According to rev-vdW-DF2//r2SCAN+rVV10, (benzene)(1,3-cyclohexadiene)ruthenium adsorbed on a full inhibitor layer of bis(dimethylamino)dimethylsilane (bound by SiMe2(NMe2)2 → SiC6H17N2* + ½ H2; 1.9 per nm²) on clean Ru(0001) surface (slab cell with a surface area of 1.57 nm²) (remark: not checked against measurements) has a molecular adsorption energy (negative if bound) of -0.65 eV.

At the rev-vdW-DF2//r2SCAN+rVV10 level, bis(cyclopentadienyl)dihydridomolybdenum adsorbed on a full inhibitor layer of (dimethylamino)trimethylsilane (bound by SiMe3(NMe2) + H* → SiC3H9* + C2H7N; 2.8 per nm²) on OH-terminated amorphous SiO₂ (4.1 OH nm⁻²) (slab cell with a surface area of 1.45 nm²) (remark: not checked against measurements; one patch of a glass that a learned potential made; the slab has a lower form) shows a molecular adsorption energy (negative if bound) of -0.52 eV.